Calculated properties

When an O atom (bonded to 1 In and 3 Zn; 2.53 Å from the defect) at an O vacancy holding one H (charge -1; as H on metal; the missing O was bonded to 2 In, 1 Ga and 1 Zn; nearest metals In at 2.1 Å, Ga at 2.1 Å, Zn at 2.2 Å, In at 2.3 Å and Zn at 3.3 Å) in a-InGaZnO4 is calculated with LAK on r²SCAN geometries (remark: such values missed their lab check; a learned potential made the glass; it may ionize in a larger cell; metals trap two of the electrons, and in HSE06 such forms are almost never as stable as charge +1), the ¹⁷O quadrupolar coupling constant C_Q is -1.87 MHz.